DFT results

| formula | symmetry | case | theory | remark | surface energy σ [J m⁻²] |
|---|---|---|---|---|---|
| Al2 As10 Au3 Ga1 Li10 Zn4 | C2 | (111) facet | r2SCAN meta-GGA | - | 0.5 |
| Ga1 La3 O6 | R-3 | (12-32) facet | DFT (PBEsol) | perhaps lowered by a distortion | 0.8 |
| Li3Zn2Sn4 | P63/mmc | (10-17) surface | r2SCAN meta-GGA | - | 0.7 |
| ordered Ga1.5Al1.5O4 | Cm | (001) facet | r2SCAN meta-GGA | may be polar | 0.9 |